## alpha-cadmium orthotellurate
GGA-PBE results
net magnetic moment μ: 0.00 μ_B/atom

## orthorhombic Rb$_{4}$BiAs$_{3}$ (rubidium bismuth arsenide) (C222$_{1}$, no. 20)
r2SCAN+rVV10 results
net magnetic moment μ: 0.00 μ_B/atom

## monoclinic TlAu$_{2}$(CN)$_{3}$ (Cm, no. 8)
r²SCAN results
net magnetic moment μ: 0.00 μ_B/atom

## infinite-layer CaFeO$_{2}$ (P4/mmm, no. 123)
r2SCAN+U results
net magnetic moment μ: 0.00 μ_B/atom

## CuB2O4 (I-42d)
r²SCAN results
net magnetic moment μ: 0.00 μ_B/atom

## Ca3Co3Fe2O12 (Pm)
r2SCAN+U results
net magnetic moment μ: 0.35 μ_B/atom

## α-NaVO3 (C2/c)
r²SCAN results
net magnetic moment μ: 0.00 μ_B/atom

## rhombohedral Ca$_{2}$Ni$_{4}$Zn$_{13}$ intermetallic (R3m, no. 160)
r²SCAN results
net magnetic moment μ: 0.00 μ_B/atom

## monoclinic LiVSiO$_{5}$ (P2$_{1}$/m, no. 11)
r2SCAN+U results
net magnetic moment μ: 0.00 μ_B/atom

## hexagonal ThPdPb intermetallic (P$\bar{6}$2m, no. 189)
r²SCAN results
net magnetic moment μ: 0.00 μ_B/atom

## monoclinic ordered Cs$_{0.5}$Rb$_{1.5}$Te (P2$_{1}$/m, no. 11)
r²SCAN results
net magnetic moment μ: 0.00 μ_B/atom

## orthorhombic BaZnAl intermetallic (Pnma, no. 62)
DFT-LDA results
net magnetic moment μ: 0.00 μ_B/atom